{"compound": "interstitial hydrogen in amorphous indium gallium oxide (In:Ga = 1:1)", "system": "structure 1, 180 atoms per cell, EF = EC, μ = ½E(H2)", "method": "HISS", "remark": "a learned potential made the glass; not checked against measurements; includes a lasting rearrangement of the glass", "formation energy of a hydroxyl with two nearby trapped electrons at the most stable site in charge state -1 [eV]": 0.09}
{"compound": "oxygen vacancy (V_O) in amorphous indium gallium zinc oxide with In:Ga:Zn = 3:1:2", "system": "structure 5, 168 atoms per cell, EF = EC, μ = ½E(O2)", "method": "HISS", "remark": "a learned potential made the glass; not checked against measurements", "site-minimum formation energy, charge +2 [eV]": 2.85, "site-minimum formation energy, charge 0 [eV]": 2.86}
{"compound": "O-vacancy defect in an a-In-Ga-O film composition of In:Ga = 1:2 (atomic)", "system": "averaged across samples, EF at the CBM, relative to half the O2 energy", "method": "DFT (r2SCAN)", "remark": "a learned potential made the glass; not checked against measurements", "site-minimum formation energy, charge +2 [eV]": 2.19, "site-minimum formation energy, charge 0 [eV]": 2.84}
{"compound": "interstitial H in amorphous In-Ga-Zn oxide (In:Ga:Zn = 4:1:1)", "system": "174-atom sample no. 7, Fermi level at the conduction band minimum, against ½H2", "method": "hybrid DFT (HSE06)", "remark": "a learned potential made the glass; not checked against measurements; corrected for the glass's own relaxation", "site-minimum formation energy, charge +1 [eV]": -1.26}
{"compound": "interstitial hydrogen in amorphous indium gallium oxide (In:Ga = 1:5)", "system": "structure 5, 180 atoms per cell, EF = EC, μ = ½E(H2)", "method": "HSE06 (relaxed in HSE06)", "remark": "a learned potential made the glass; not checked against measurements; includes a lasting rearrangement of the glass", "formation energy of a hydroxyl with two nearby trapped electrons at the most stable site in charge state -1 [eV]": 0.26}
{"compound": "oxygen vacancy (V_O) in amorphous indium gallium zinc oxide with In:Ga:Zn = 10:1:1", "system": "structure 2, 177 atoms per cell, EF = EC, μ = ½E(O2)", "method": "DFT (r2SCAN)", "remark": "a learned potential made the glass; not checked against measurements", "site-minimum formation energy, charge +2 [eV]": 1.18, "site-minimum formation energy, charge 0 [eV]": 2.63}
{"compound": "oxygen vacancy (V_O) in amorphous indium gallium zinc oxide with In:Ga:Zn = 3:1:1", "system": "structure 4, 168 atoms per cell, EF = EC, μ = ½E(O2)", "method": "DFT (r2SCAN)", "remark": "a learned potential made the glass; not checked against measurements", "site-minimum formation energy, charge +2 [eV]": 1.53, "site-minimum formation energy, charge 0 [eV]": 2.59}
{"compound": "interstitial H in amorphous Ga-Zn oxide (Ga:Zn = 2:1)", "system": "168-atom sample no. 1, Fermi level at the conduction band minimum, against ½H2", "method": "DD-PBE0", "remark": "a learned potential made the glass; not checked against measurements; includes a lasting rearrangement of the glass", "formation energy of a hydroxyl with two nearby trapped electrons at the most stable site in charge state -1 [eV]": -0.61}
{"compound": "H interstitial in amorphous In-Ga-Zn-O (In:Ga:Zn = 2:1:1)", "system": "structure 5, 171 atoms per cell, EF = EC, μ = ½E(H2)", "method": "HISS", "remark": "a learned potential made the glass; not checked against measurements", "site-minimum formation energy, charge +1 [eV]": -1.15, "lowest formation energy over sites at charge -1, considering only hydride configurations at -1 [eV]": 0.69}
{"compound": "interstitial H in amorphous InGaZnO4 of low density (5.24 g/cm³)", "system": "168-atom sample no. 6, Fermi level at the conduction band minimum, against ½H2", "method": "HSE06 (relaxed in HSE06)", "remark": "a learned potential made the glass; not checked against measurements; corrected for the glass's own relaxation", "site-minimum formation energy, charge +1 [eV]": -0.82}
{"compound": "oxygen vacancy (V_O) in amorphous indium gallium zinc oxide with In:Ga:Zn = 5:1:6", "system": "averaged across samples, EF at the CBM, relative to half the O2 energy", "method": "DFT (r2SCAN)", "remark": "a learned potential made the glass; not checked against measurements", "site-minimum formation energy, charge +2 [eV]": 1.57, "site-minimum formation energy, charge 0 [eV]": 2.67}
{"compound": "H interstitial in amorphous In-Ga-Zn-O (In:Ga:Zn = 1:1:2)", "system": "structure 2, 162 atoms per cell, EF = EC, μ = ½E(H2)", "method": "HISS", "remark": "a learned potential made the glass; not checked against measurements; includes a lasting rearrangement of the glass", "formation energy of a hydroxyl with two nearby trapped electrons at the most stable site in charge state -1 [eV]": -0.88}
{"compound": "interstitial H in amorphous Ga-Zn oxide (Ga:Zn = 1:2)", "system": "mean over samples, Fermi level at the conduction band minimum, against ½H2", "method": "HISS", "remark": "a learned potential made the glass; not checked against measurements", "site-minimum formation energy, charge +1 [eV]": -0.47, "lowest formation energy over sites at charge -1, considering only hydride configurations at -1 [eV]": -0.29}
{"compound": "interstitial hydrogen in amorphous indium zinc oxide (In:Zn = 5:1)", "system": "structure 6, 174 atoms per cell, EF = EC, μ = ½E(H2)", "method": "HISS", "remark": "a learned potential made the glass; not checked against measurements", "site-minimum formation energy, charge +1 [eV]": -1.31, "lowest formation energy over sites at charge -1, considering only hydride configurations at -1 [eV]": 0.49}
{"compound": "interstitial H in amorphous Ga2O3", "system": "180-atom sample no. 8, Fermi level at the conduction band minimum, against ½H2", "method": "HSE06 (relaxed in HSE06)", "remark": "a learned potential made the glass; not checked against measurements; includes a lasting rearrangement of the glass", "formation energy of a hydroxyl with two nearby trapped electrons at the most stable site in charge state -1 [eV]": 0.31}
{"compound": "H interstitial in amorphous In-Ga-Zn-O (In:Ga:Zn = 1:4:1)", "system": "structure 7, 174 atoms per cell, EF = EC, μ = ½E(H2)", "method": "HISS", "remark": "a learned potential made the glass; not checked against measurements", "site-minimum formation energy, charge +1 [eV]": -0.45, "lowest formation energy over sites at charge -1, considering only hydride configurations at -1 [eV]": -0.47}
{"compound": "interstitial hydrogen in amorphous indium gallium oxide (In:Ga = 2:1)", "system": "averaged across samples, EF at the CBM, relative to half the H2 energy", "method": "DFT (r2SCAN)", "remark": "a learned potential made the glass; not checked against measurements", "site-minimum formation energy, charge +1 [eV]": -1.42, "lowest formation energy over sites at charge -1, considering only hydride configurations at -1 [eV]": 1.15}
{"compound": "oxygen vacancy (V_O) in amorphous indium gallium zinc oxide with In:Ga:Zn = 4:2:3", "system": "structure 1, 168 atoms per cell, EF = EC, μ = ½E(O2)", "method": "DFT (r2SCAN)", "remark": "a learned potential made the glass; not checked against measurements; corrected for the glass's own relaxation", "site-minimum formation energy, charge +2 [eV]": 1.90}
{"compound": "oxygen vacancy (V_O) in amorphous indium gallium zinc oxide with In:Ga:Zn = 5:1:3", "system": "structure 3, 168 atoms per cell, EF = EC, μ = ½E(O2)", "method": "hybrid DFT (HSE06)", "remark": "a learned potential made the glass; not checked against measurements", "site-minimum formation energy, charge +2 [eV]": 1.38, "site-minimum formation energy, charge 0 [eV]": 2.66}
{"compound": "interstitial H in amorphous In-Ga-Zn oxide (In:Ga:Zn = 2:1:3)", "system": "mean over samples, Fermi level at the conduction band minimum, against ½H2", "method": "DD-PBE0", "remark": "a learned potential made the glass; not checked against measurements", "site-minimum formation energy, charge +1 [eV]": -0.94, "lowest formation energy over sites at charge -1, considering only hydride configurations at -1 [eV]": 0.38}
{"compound": "interstitial H in amorphous In-Ga-Zn oxide (In:Ga:Zn = 2:2:1)", "system": "168-atom sample no. 4, Fermi level at the conduction band minimum, against ½H2", "method": "DFT (r2SCAN)", "remark": "a learned potential made the glass; not checked against measurements", "site-minimum formation energy, charge +1 [eV]": -1.15, "lowest formation energy over sites at charge -1, considering only hydride configurations at -1 [eV]": 0.48}
{"compound": "interstitial H in amorphous In-Ga-Zn oxide (In:Ga:Zn = 1:1:4)", "system": "156-atom sample no. 5, Fermi level at the conduction band minimum, against ½H2", "method": "hybrid DFT (HSE06)", "remark": "a learned potential made the glass; not checked against measurements; includes a lasting rearrangement of the glass", "formation energy of a hydroxyl with two nearby trapped electrons at the most stable site in charge state -1 [eV]": 0.11}
{"compound": "oxygen vacancy (V_O) in amorphous indium gallium zinc oxide with In:Ga:Zn = 1:3:6", "system": "structure 2, 154 atoms per cell, EF = EC, μ = ½E(O2)", "method": "hybrid DFT (HSE06)", "remark": "a learned potential made the glass; not checked against measurements; corrected for the glass's own relaxation", "site-minimum formation energy, charge +2 [eV]": 2.27}
{"compound": "oxygen vacancy (V_O) in amorphous indium gallium zinc oxide with In:Ga:Zn = 2:1:2", "system": "structure 4, 161 atoms per cell, EF = EC, μ = ½E(O2)", "method": "HSE06 (relaxed in HSE06)", "remark": "a learned potential made the glass; not checked against measurements; corrected for the glass's own relaxation", "site-minimum formation energy, charge +2 [eV]": 1.78}